Computed values

Calculations on Cr$_{2}$In$_{2}$C [No. 194] with PET-OMat-S (machine-learned potential) (remark: without LO-TO splitting) yield a highest phonon wavenumber at q = 0 (without LO–TO splitting) of 615 cm⁻¹. With WC, we obtain for Cs$_{2}$CAs$_{2}$ [No. 139] (remark: without LO-TO splitting) a highest phonon wavenumber at q = 0 (without LO–TO splitting) of 1091 cm⁻¹. With BEEF-vdW, we obtain for ScAgLiAl [No. 216] (remark: without LO-TO splitting) a highest phonon wavenumber at q = 0 (without LO–TO splitting) of 388 cm⁻¹. With HSE06, we obtain for BaPdPb$_{3}$ [No. 107] (remark: without LO-TO splitting) a highest phonon wavenumber at q = 0 (without LO–TO splitting) of 140 cm⁻¹. Calculations on SmHfSi [No. 139] with SevenNet-l3i5 (machine-learned potential) (remark: without LO-TO splitting) yield a highest phonon wavenumber at q = 0 (without LO–TO splitting) of 240 cm⁻¹. With PET-OMAD-S (machine-learned potential), we obtain for IrLa4SeS2 [P2/m, No. 10] (remark: without LO-TO splitting) a highest phonon wavenumber at q = 0 (without LO–TO splitting) of 244 cm⁻¹. Calculations on Cu$_{3}$SbTe$_{4}$ [No. 12] with PET-MAD-S 1.6 (machine-learned potential) (remark: without LO-TO splitting) yield a highest phonon wavenumber at q = 0 (without LO–TO splitting) of 214 cm⁻¹. Calculations on Cr$_{2}$CoGe [No. 216] with SevenNet-0 (machine-learned potential) (remark: without LO-TO splitting) yield a highest phonon wavenumber at q = 0 (without LO–TO splitting) of 217 cm⁻¹.